Computed values

Compound & System & Method & Remark & Result \\
\hline
SiCl4 adsorbed on Si-terminated tetragonal WSi2(112) precovered with 18.5 W per nm² & 1.24 nm² cell & RPBE//rev-vdW-DF2 & the same calculation in rev-vdW-DF2 missed its lab check on clean surfaces; an adsorbed state may be short-lived; it may split as it lands; the layer is metastable & adsorption energy (negative if bound) -0.41 eV \\
Al(CH$_{3}$)$_{2}$Cl adsorbed on the Al-terminated Al$_{3}$Ta(110) surface pre-covered by 8.6 Cl nm⁻² & lateral cell area: 1.4 nm² & r2SCAN+rVV10//rev-vdW-DF2 & the same calculation in rev-vdW-DF2 missed its lab check on clean surfaces; the surface itself rearranges; an adsorbed state may be short-lived; the layer has a lower arrangement that the search missed; may include a further rebuilding of the surface & adsorption energy (negative if bound) 0.43 eV; change in adsorption energy from the clean surface (positive if weaker) 2.12 eV \\